Computed values

Task: estimate the RPBE ΔSCF on r²SCAN+rVV10 geometries result for a Sb atom (bonded to 3 Cu of the surface) of reacted SbBr3 (split into Sb (on Cu) and 3 × Br (on Cu)) on bare Cu(111) (coverage 1.14 per nm²) (remark: its lab check passed, but had no case like this; its calibration, in a metal, may not carry over; other products may be lower).
Answer: Sb 3d5/2 binding energy (referenced to the Fermi level, calibrated to one measured line) 527.08 eV

Q: What does r²SCAN ΔSCF on r²SCAN+rVV10 geometries give for a Sb atom (in C6H18Cl2GeSbSi2; bonded to Ge and 2 Si) of the adsorbed product of the step O-GeCl3* + Sb(SiMe3)3 → O-GeCl2(Sb(SiMe3)2)* + SiMe3Cl (earlier: GeCl4 binds at O-H and loses Cl as HCl) on α-cristobalite SiO₂(101) surface with 4.9 single silanol groups per nm² (areal coverage of 0.61 per square nanometer) (remark: its lab check passed, but had no case like this; its calibration, in a metal, may not carry over; the product may have lower forms; less sure, as electrons probably drifted into a level that the hole pulls down)?
A: The Sb 3d5/2 BE (vs. E_vac of the adsorbate-free surface, one-point calibration to experiment) is 533.90 eV.